Calculated properties

| Compound | Symmetry | System | Functional | Remark | Result |
|---|---|---|---|---|---|
| NaAu(IO3)4 | P1 | Na-on-Au antisite (Na(Au)) | HSE | further charges may be stable | E(0/2−) - E_VBM 1.98 eV; E_CBM - E(0/2−) 1.62 eV |
| TaRuAs | F-43m | N atom occupying an As lattice site (N(As)) | r2SCAN with HSE06 band edges | further charges may be stable | E(2+/0) - E_VBM 0.08 eV; E_CBM - E(2+/0) 1.25 eV; E(0/−) - E_VBM 0.74 eV; E_CBM - E(0/−) 0.59 eV; E(−/2−) - E_VBM 0.85 eV; E_CBM - E(−/2−) 0.48 eV |
| β-silicon nitride | P6_3/m | Cd atom occupying a Si lattice site (Cd(Si)) | DD-RSH-CAM | further charges may be stable | E(+/0) - E_VBM 0.44 eV; E_CBM - E(+/0) 6.48 eV; E(0/−) - E_VBM 1.51 eV; E_CBM - E(0/−) 5.41 eV; E(−/2−) - E_VBM 2.28 eV; E_CBM - E(−/2−) 4.63 eV |
| CuAlSeS | I212121 | F on Se's site | HSE | - | E(+/−) - E_VBM 1.73 eV; E_CBM - E(+/−) 0.89 eV |
| molybdenum sulfide selenide (MoSeS) | P-3m1 | missing Se atom (v(Se)) | DD-RSH-CAM | - | E(0/−) - E_VBM 0.72 eV; E_CBM - E(0/−) 0.53 eV |
| BiSb7Te12 | C2/m | missing Sb atom (v(Sb)), site 8j at 0.15 0.38 0.19 | r2SCAN+rVV10 with HSE06 band edges | - | E(0/−) - E_VBM 0.00 eV; E_CBM - E(0/−) 0.48 eV; E(−/2−) - E_VBM 0.00 eV; E_CBM - E(−/2−) 0.48 eV; E(2−/3−) - E_VBM 0.01 eV; E_CBM - E(2−/3−) 0.47 eV |
| BaCa2(CO3)2F2 | Cmcm | S atom occupying a F lattice site (S(F)) | r2SCAN with HSE06 band edges | - | E(0/−) - E_VBM 3.08 eV; E_CBM - E(0/−) 3.70 eV |
| bismuth oxyiodate (BiO(IO3)) | Pca2_1 | Pb atom occupying a Bi lattice site (Pb(Bi)) | DD-RSH-CAM | - | E(+/−) - E_VBM 1.43 eV; E_CBM - E(+/−) 2.79 eV |
| SrHfSi3O9 | P-6c2 | missing Sr atom (v(Sr)) | DD-RSH-CAM | further charges may be stable | E(−/2−) - E_VBM 2.80 eV; E_CBM - E(−/2−) 6.14 eV |
| spinel Er2MgSe4 | - | Zr atom occupying an Er lattice site (Zr(Er)) | r2SCAN+rVV10 with HSE06 band edges | further charges may be stable; 4f levels left out | E(+/0) - E_VBM 1.67 eV; E_CBM - E(+/0) 0.51 eV |
| α-germanium telluride | R3m | Li atom occupying a Ge lattice site (Li(Ge)) | r2SCAN+rVV10 with HSE06 band edges | - | E(0/−) - E_VBM 0.00 eV; E_CBM - E(0/−) 0.72 eV |
| Sc2SeS2 | Immm | missing Sc atom (v(Sc)) | r2SCAN with HSE06 band edges | further charges may be stable | E(3+/+) - E_VBM 0.32 eV; E_CBM - E(3+/+) 1.81 eV; E(+/3−) - E_VBM 0.74 eV; E_CBM - E(+/3−) 1.39 eV |
| SrGe2P2 | P4_2mc | Si atom occupying a P lattice site (Si(P)) | HSE | - | E(0/−) - E_VBM 0.35 eV; E_CBM - E(0/−) 0.78 eV |
| BaZnSnS4 | Fdd2 | F on S's site, site 16b at 0.13 0.46 0.88 | HSE | - | E(+/−) - E_VBM 2.16 eV; E_CBM - E(+/−) 1.26 eV |
| topaz-type Al2GeO4F2 | - | Al-on-Ge antisite (Al(Ge)) | HSE | further charges may be stable | E(0/−) - E_VBM 1.23 eV; E_CBM - E(0/−) 5.23 eV |
| Cu2CdSiSe3S | Cm | N atom occupying a Se lattice site (N(Se)), site 4b at 0.13 0.22 0.75 | r2SCAN with HSE06 band edges | further charges may be stable | E(0/−) - E_VBM 0.43 eV; E_CBM - E(0/−) 1.24 eV |